Simulation summary

C in Fd-3m, Ge on C's site next to Mg on C's site, charge +1, spin 1/2, about Cs symmetry, nucleus: C with 4 C at 1.48 to 1.57 Å, 1.48 Å from the atom with the most spin, mean of 2 alike | DD-PBE0 on HSE06 geometries | ¹³C isotropic hyperfine parameter a$_{iso}$ -11.5 MHz | ¹³C anisotropic hyperfine parameter b (A∥ = a + 2b) 2.65 MHz | spin-up minus spin-down electron count in the atom's Voronoi cell 0.010 electrons
4H-SiC in P63mc, Cl on C's site next to P on Si's site, 4H polytype, charge +1, spin 1/2, on the hexagonal site of C and the hexagonal site of Si, about Cs symmetry, nucleus: C with 4 Si at 1.83 to 1.90 Å, 1.83 Å from the atom with the most spin | HSE06 hybrid DFT | ¹³C isotropic hyperfine parameter a$_{iso}$ 27.3 MHz | ¹³C anisotropic hyperfine parameter b (A∥ = a + 2b) 1.50 MHz | spin-up minus spin-down electron count in the atom's Voronoi cell 0.028 electrons | site-projected net spin of s character (PAW sphere) 0.004 electrons | p-orbital spin population in the atom's PAW sphere 0.002 electrons